DFT results

We ran r2SCAN meta-GGA on La₄ZnIn intermetallic [C2/m] and found that its magnitude of the In quadrupole coupling constant is 87.4 MHz and its highest zero-field quadrupole resonance frequency of the In nuclei is 14.5 MHz.

We ran r²SCAN+U on cerium hafnium oxide (Ce₅Hf₂O₁₂) [C2/m] and found that its O 2p orbital occupancy per atom is 4.8 and its occupied O 2p band center relative to the Fermi level is -4.04 eV.

We ran r2SCAN meta-GGA on cesium rubidium platinum fluoride (CsRbPtF₆) [P3̄1c] and found that its shortest Pt–F distance is 1.95 Å, its shortest Rb–F distance is 2.84 Å and its shortest Cs–F distance is 2.96 Å.

We ran r2SCAN meta-GGA on MgRhCu₂ intermetallic [F4̄3m] and found that its lightness in the CIE L*a*b* color space is 80, its a* coordinate in CIELAB color space is 2, its CIELAB b* (+ yellow, − blue) is 3 and its chroma C* is 4.

We ran HSE06 hybrid DFT on rubidium lanthanum promethium telluride (Rb₃LaPm₂Te₆) [C2/m] (remark: 4f levels left out) and found that its calculated smallest valence-to-conduction band separation at the same k-point is 2.52 eV.

When Ba₁₂PtAu₅ intermetallic [C2/m] is calculated with r²SCAN+rVV10, the total spin magnetization with SOC is 0.52 μB per formula unit.

When RbAg2IBr6 [P1] is calculated with r²SCAN+rVV10, the enthalpy of formation is -0.55 eV atom⁻¹.

When calcium palladium fluoride (CaPdF₄) [I4/mcm] is calculated with r2SCAN meta-GGA, the effective mass of electrons is 2.10 m₀.